First-principles data

optB88-vdW//r2SCAN+rVV10 predicts that the reaction Ru(EtCp)2 → C14H17Ru* + H* (by C-H scission, with the H going to the surface's O; Ru(EtCp)2 = bis(ethylcyclopentadienyl)ruthenium) on 0.25 ML O(hcp)/Ru(0001) in the (2×2) phase (1.01 nm² supercell) (remark: not checked against measurements) has a reaction energy from the separated reactants to the adsorbed products, with the surface annealed of -1.26 eV.